wurtzite gallium nitride, (V_N–Be_Ga) defect complex, M_tot = 1 μ_B at q = +1, M_tot = 0 μ_B at q = 0 / DD-r2SCAN + one-dimensional multiphonon theory with HSE06 coupling (remark: one charge is never the lowest (negative U); other routes probably dominate; such values missed their lab check badly, and real capture can be far faster) / electron trapping cross-section at room temperature, direct multiphonon mechanism, trap charge +1 before capture: 2.2e-19 cm²
4H-silicon carbide, (P_Si–P_C) defect complex, hk configuration, C(h) and Si(k) sites, total magnetic moment 0 μ_B for q = +2 and 1 μ_B for q = +1 / r2SCAN + one-dimensional multiphonon theory with HSE06 coupling (remark: one charge is never the lowest (negative U); the pair isn't bound at some charges; from an extrapolated curve; near or past the s-wave limit, so it only shows fast capture; such values missed their lab check badly, and real capture can be far faster) / electron trapping cross-section at room temperature, direct multiphonon mechanism, trap charge +2 before capture: 5.9e-13 cm²